Interstitial Pt (Pt_i) in sapphire (Al2O3) (net spin 1 μB at charge +3 and 0 μB at charge +2) was studied in r²SCAN (remark: the same atoms are lower as another defect), where its ΔQ (+3/+2) equals 2.28 amu^½ Å and its ΔR_max between charge states +3 and +2 equals 0.20 Å.
The Li-vacancy pair (Li_Zn–V_O) in ZnO (charge 0, spin 1/2, about Cs symmetry, nucleus: O with 4 Zn at 1.94 to 1.99 Å, 1.94 Å from the atom with the most spin, mean of 2 alike, the lower in isotropic coupling's size of 2 such) was studied in HSE (remark: this charge is never the stable one), where its p-orbital spin population in the atom's PAW sphere equals 0.016 electrons.